Simulation summary

A neutral Al-on-Co antisite in B2 CoAl in Pm-3m (32-atom cell, Co-rich) was studied in SevenNet-0 (machine-learned potential), where its energy of formation equals 2.52 eV.
The point defect V_Sc (q = 0) (site 2 of 3) in Ga1 N6 Sc5 in P6̄m2 (36-atom simulation cell, with respect to the elemental phases) was studied in PET-OMat-S (machine-learned potential), where its energy of formation equals 9.37 eV.
Within DFT (PBE), the point defect Teᵢ (q = 0) in Cr1 Te4 W1 in P6̄m2 (24-atom simulation cell, with respect to the elemental phases) (remark: doubtful: it includes the strain energy of another functional's geometry) is found to have an energy of formation of 2.62 eV.
Within rSCAN, the point defect V_N (q = 0) in magnesium germanium nitride in R3̄m (28-atom simulation cell, with respect to the elemental phases) (remark: doubtful: it includes the strain energy of another functional's geometry) is found to have an energy of formation of 4.04 eV.
The point defect V_Cd (q = 0) in Ag3 Cd1 in P6₃/mmc (24-atom supercell, Ag-rich conditions) was studied in DFT (PBEsol), where its energy of formation equals 0.95 eV.
The point defect Cᵢ (q = 0) in C2 Zr3 in R3̄c (30-atom supercell, C-rich conditions) was studied in DFT-LDA (remark: doubtful: it includes the strain energy of another functional's geometry), where its energy of formation equals -1.75 eV.
Within PET-OMat-S (machine-learned potential), a neutral As vacancy (site 7 of 7) in Ga3Al4As7 in Cm (42-atom cell, from the pure elements) is found to have an energy of formation of 3.70 eV.
Within rev-vdW-DF2, a neutral Se vacancy (site 1 of 3) in NbWSe3Te in P3m1 (24-atom cell, from the pure elements) is found to have an energy of formation of 2.52 eV.